InSbO3 [P2_1, no. 4] | r2SCAN+rVV10 | formation energy per atom -1.68 eV/atom
TiAgO2 [Pmn2_1, no. 31] | r2SCAN+U | formation energy per atom -2.43 eV/atom
iron trifluoride [P6_3/mmc, no. 194] | r2SCAN+U | formation energy per atom -2.48 eV/atom [experimental value: FeF3 (D0_12, R-3c): formation enthalpy = -1041.8 kJ/mol (298 K)]
Ta2Mn3Al [R-3m] | DFT (r2SCAN) | formation energy per atom -0.20 eV/atom
Cs2Fe2HfO11P2 [P321, no. 150] | hybrid DFT (HSE06) | formation energy per atom -2.41 eV/atom
Sc2Ni2O5 [Cmcm, no. 63] | r2SCAN+U | formation energy per atom -2.66 eV/atom
TiFe2BaO6 [Cm, no. 8] | r2SCAN+U | formation energy per atom -2.48 eV/atom
VTaBaNaO6 [P4/nmm, no. 129] | DFT (r2SCAN) | formation energy per atom -2.90 eV/atom